DFT results

- Q³ α-cristobalite SiO2(101) surface (4.9 SiOH nm⁻²), band of the O-H stretch of hydrogen-bonded OH bonded to Si (the higher in wavenumber of 2 such; one mode per cell) at the reacting site after the step Mg-O-H* + Hf(NMe2)4 → Mg-O-Hf(NMe2)3* + HNMe2 (earlier: MgCp2 binds at O-H and loses Cp as CpH, then H2O replaces the grafted group's Cp with OH, releasing CpH), simulation cell of 1.6 nm²: PBEsol (remark: not checked against measurements; the product may have lower forms; rough, from few k-points) integrated IR absorption intensity per cell, summed over both in-plane polarisations 850 km/mol